First-principles data

Compound & Symmetry & Case & Method & Remark & Result \\
\hline
As3Ra & #12 & - & DFT (PBEsol) & - & density of electronic states g(E) within roughly 0.4 eV on either side of the Fermi level 0.158 states/eV per atom \\
rutile-type O2Zr & - & point defect F(O), doped with 12.5% fluorine & r2SCAN meta-GGA & - & lattice parameter a 4.950 angstrom; cell length c 3.246 angstrom; ⟨d⟩ from the doped site to its 3 NNs 2.322 angstrom; atomic volume change ΔΩ/Ω0 2.787 % \\
Cs2O6PdTe & #164 & neutral point defect Kr(i), 30-atom supercell, elemental reference states & r2SCAN meta-GGA & - & E_form 2.2 eV \\
(110) Ge2Lu2O7 surface & #12 & film thickness 16.1 Å & r2SCAN+D3(BJ) & - & ionization energy 7.1 eV \\
Co2Si2Zr & #139 & - & DFT-LDA & - & density of electronic states g(E) within roughly 0.4 eV on either side of the Fermi level 0.602 states/eV per atom \\
CdGa2Se2Te2 & #1 & - & r2SCAN meta-GGA & - & lattice parameter a 5.993 angstrom; unit cell dimension b 6.059 angstrom; cell length c 7.007 angstrom \\
C2CuN3 & #63 & point defect Ge(N) (next to 1 C), site fraction 1/24 & MS0 & - & theoretical widest gap in the density of states around EF 0.724 eV; theoretical ε(lowest unoccupied) − ε(highest occupied) 0.724 eV \\
W5MoAl2 & P-4m2 & - & r2SCAN meta-GGA & - & density of electronic states g(E) within roughly 0.4 eV on either side of the Fermi level 0.382 states/eV per atom \\
InSb-IV & #63 & point defect Mo(In) (site 1 of 2), site fraction 1/12 & DFT (PBEsol) & - & substitutional energy 2.2 eV \\
Al6Co2Ni3Ru & #25 & neutral point defect Ru(Co) (next to 8 Al, 3 Co and 3 Ni), calculated in a cell of 24 atoms & DFT (PBEsol) & doubtful & net spin magnetization integrated over the cell 0.000 μB; largest local spin magnetic moment μ_spin 0.000 μB \\
CaNPt & #131 & neutral point defect N(i), 24-atom supercell, elemental reference states & MACE-MPA-0 (machine-learned potential) & - & E_form 1.9 eV \\
Ga3Pd2Sr & #191 & neutral point defect V(Sr), 36-atom supercell, elemental reference states & HSE06 hybrid DFT & doubtful: it includes the strain energy of another functional's geometry & E_form 3.2 eV \\
ordered KLi2Sb0.5As0.5 & #25 & - & r2SCAN meta-GGA & - & average volume per atom 25 Å³/atom \\
niggliite (PtSn) & - & - & LAK & - & density of electronic states g(E) within roughly 0.4 eV on either side of the Fermi level 0.348 states/eV per atom \\
(010) CCl2Eu2N2 surface & #12 & film thickness 10.3 Å & DFT (PBEsol) & - & electron affinity χ 1.8 eV \\
Ba2LiO6Ru & #166 & point defect Mg(Li), site fraction 1/4 & DFT (PBEsol) & - & density of electronic states g(E) within roughly 0.4 eV on either side of the Fermi level 0.507 states/eV per atom; electron spin polarization in an energy window around EF 28.87 %; net spin magnetization integrated over the cell 4.035 μB; largest local spin magnetic moment μ_spin 0.729 μB \\